Computed values

According to r2SCAN+rVV10, a freestanding (001)-oriented film of SnO2 in the α-PbO2 structure (Pbcn, 4 cation layers thick) (indexed with a = 4.7 Å, b = 5.7 Å, c = 5.2 Å, no adsorbates) (remark: not checked against measurements; it may have no barrier to the lower form; only metastable) has an energy above the lowest structure found for this film of 46 meV per cation and a magnitude of the difference between its faces' vacuum levels of 0.00 eV.
At the r2SCAN-D4//ωB97X-D3(BJ) level, the gas-phase dissociative ionization e⁻ + Fe(iPr-amd)2 → Fe(iPr-amd)⁺ + iPr-amd + 2 e⁻ (iPr-amd: N,N'-diisopropylacetamidinato) (remark: not checked against measurements) shows a thermochemical threshold energy at 0 K of 9.80 eV.